CoCl2 adsorbed on (100)-oriented, Co/Si-terminated CoSi after prior adsorption of 6.8 CH3 per nm², lateral cell area: 1.17 nm² by rev-vdW-DF2 (remark: the layer rearranges into a higher form than its reference, and a lower one may exist) -> shortest Co-Si distance (adsorbate Co, surface Si) 2.20 Å, shortest bond between an Co atom of the adsorbate and an Co atom of the surface 2.44 Å, shortest Cl-Co distance (adsorbate Cl, surface Co) 2.28 Å, d_max(Co-Cl) within the adsorbate 2.22 Å